{"compound": "Co2AlSi2", "space_group": "P-3m1", "system": "pair: Al Si", "method": "a learned potential, in random cells that it relaxed and DFT didn't", "ordering energy E_ord calculated with an ML potential [meV per atom]": -4}
{"compound": "Ti2CSe", "space_group": "P63/mmc", "method": "r2SCAN", "rigidity modulus [GPa]": 125, "Young's modulus E [GPa]": 302}
{"compound": "VTcF6", "space_group": "R-3", "method": "PBE+U", "magnetic moment [Bohr magnetons per atom]": 0.0}
{"compound": "La2Y4O9", "space_group": "C2/m", "method": "PBE", "theoretical density [g/cc]": 5.73, "energy relative to the most stable decomposition products [meV per atom]": 47, "cohesive energy E_c [eV atom⁻¹]": 7.03}